{"formula": "As1 K2 P1 Rb4", "sg": "C2/m", "xc": "SG4", "density of states within about 0.4 eV of the Fermi level [states/eV per atom]": 0.784, "energy of mixing from Rb2KAs and Rb2KP in the P63/mmc structure [meV/atom]": 0.760}
{"formula": "ordered Sb2Se1.5Te1.5", "sg": "Cm", "xc": "r²SCAN+rVV10", "theoretical band gap [eV]": 0.2, "measured": "Sb2Se1.5Te1.5 (alloy): optical gap 0.09 eV (optical properties)"}
{"formula": "Hf1 Mg4 O8 Sn1", "sg": "F-43m", "xc": "HSE06 hybrid DFT", "lattice constant a [Å]": 8.589}
{"formula": "Ge2 Si1 Ti6", "sg": "P31m", "case": "neutral Si vacancy, 54-atom host supercell", "xc": "MS-B86bl", "density of states within about 0.4 eV of the Fermi level [states/eV per atom]": 0.724}
{"formula": "Ga2 Rh3 V1", "sg": "P4/mmm", "case": "substitutional In on the Ga site, substitution level 1/8", "xc": "HSE06 hybrid DFT", "density of states within about 0.4 eV of the Fermi level [states/eV per atom]": 0.404}
{"formula": "Ca3 Sr1 Zn1", "sg": "Cm", "xc": "r2SCAN meta-GGA", "formation energy [eV per atom]": -0.1}
{"formula": "Cu4 Ni1 Pt3", "sg": "Amm2", "case": "neutral Pt vacancy (next to 5 Cu, 1 Ni and 6 Pt), 32-atom supercell, elemental reference states", "xc": "MACE-MPA-0 (machine-learned potential)", "formation energy [eV]": 1.2}
{"formula": "Sc2InS", "sg": "R3m", "xc": "HSE06 hybrid DFT", "density of states within about 0.2 eV of the Fermi level [states/eV per atom]": 0.381, "mean Fermi velocity [10⁵ m/s]": 4.750}
{"formula": "Pb3S2Te", "sg": "C2/c", "case": "(010) surface, 13.0 Å film", "xc": "r2SCAN meta-GGA", "electron affinity [eV]": 3.7}
{"formula": "Ag5 In1 Sr1(100) slab", "sg": "I-4m2", "case": "3.6 Å thick film", "xc": "SevenNet-0 (machine-learned potential)", "surface energy [J/m²]": 0.7}
{"formula": "Bi3 Ga3 Zr10", "sg": "P-62m", "case": "neutral Bi vacancy, 32-atom host supercell", "xc": "DFT (PBEsol)", "density of states within about 0.4 eV of the Fermi level [states/eV per atom]": 0.787}
{"formula": "Ag7 Cr1", "sg": "Fm-3m", "case": "neutral Ag vacancy (next to 10 Ag and 2 Cr), 32-atom host supercell", "xc": "r2SCAN meta-GGA", "mean outward shift of the defect site's first shell of neighbours [Å]": -0.036, "largest shift of a host atom [Å]": 0.050}
{"formula": "2H-SiC", "sg": "P6_3mc", "case": "substitutional S on the C site, substitution level 1/18", "xc": "DFT (PBEsol)", "remark": "doubtful", "refractive index at 193 nm": 3.355}
{"formula": "Cd1 Cl2 F1 K1", "sg": "P2_1/m", "case": "neutral Cd vacancy, 30-atom host supercell", "xc": "r2SCAN meta-GGA", "mean outward shift of the defect site's first shell of neighbours [Å]": -1.639, "largest shift of a host atom [Å]": 3.269}
{"formula": "Fe2 Mn1 Ni2 Pd1", "sg": "P4/mmm", "xc": "SevenNet-0 (machine-learned potential)", "volume [Å³ per atom]": 12}
{"formula": "Al3 Au4(110) slab", "sg": "I4/mmm", "case": "7.3 Å thick film", "xc": "r2SCAN meta-GGA", "surface energy [J/m²]": 0.7}
{"formula": "C2 Ge1 S1 Zr4", "sg": "P-6m2", "xc": "DFT (PBEsol)", "elastic constant C33 [GPa]": 301.1, "elastic constant C44 [GPa]": 131.7, "Poisson's ratio (Hill average)": 0.230, "longitudinal speed of sound in a polycrystal [km/s]": 6.896, "transverse speed of sound in a polycrystal [km/s]": 4.083, "elastic Debye temperature [K]": 538.9}
{"formula": "L12-ordered Au3Cu", "case": "substitutional Hf on the Au site, substitution level 1/24", "xc": "N12", "remark": "doubtful: it includes the strain energy of another functional's geometry", "substitution energy [eV]": -0.9}
{"formula": "B82-Zr2Al", "sg": "P63/mmc", "xc": "r²SCAN-L", "theoretical band gap [eV]": 0.0, "measured": "Zr2Al (phase not stated): band gap 0 eV (metallic, no gap)"}
{"formula": "Al1 Ta2 W1", "sg": "P4/mmm", "xc": "HSEsol", "bulk modulus [GPa]": 220}
{"formula": "Ca1 Ge1 N1", "sg": "P4/nmm", "case": "neutral Ge on the Ca site, 24-atom host supercell", "xc": "r2SCAN meta-GGA", "mean outward shift of the defect site's first shell of neighbours [Å]": 0.022, "largest shift of a host atom [Å]": 0.120}
{"formula": "Co3 Ga1 Mg2", "case": "(10-10) film, thickness: approx. 8 Å, indexing: ordered cell, substitution: Ru for outermost Co", "xc": "r2SCAN meta-GGA", "density of states within about 0.2 eV of the Fermi level [states/eV per atom]": 0.481, "spin polarisation near the Fermi level [%]": -9.75, "largest spin moment on one atom [μB]": 1.683}
{"formula": "Cu4 Fe1 S4", "sg": "I-42m", "case": "substitutional Co on the Fe site, substitution level 1/4", "xc": "HSE06 hybrid DFT", "remark": "doubtful: it includes the strain energy of another functional's geometry", "substitution energy [eV]": 0.8}
{"formula": "Ba1 Li2 Sb2 Sr1(11-20) slab", "sg": "P-3m1", "case": "4.8 Å thick film", "xc": "r2SCAN meta-GGA", "surface energy [J/m²]": 0.6}